DFT results

According to r2SCAN+rVV10, the reaction Si-H* + ZrCl4 → Si-Cl* + ZrHCl3 (ligand's swap with surface hydrogen) on Si(100)-2×1 fully terminated by H–Si–Si–H dimers (1.18 nm² supercell) has a ZPVE correction to ΔE‡ referenced to the adsorbed reactants of -0.02 eV, a ZPE(TS) − ZPE(separated reactants) of -0.01 eV, a ZPE correction to the pre-reaction adsorption energy of 0.01 eV and a ΔZPE (separated reactants → separated products) of -0.05 eV.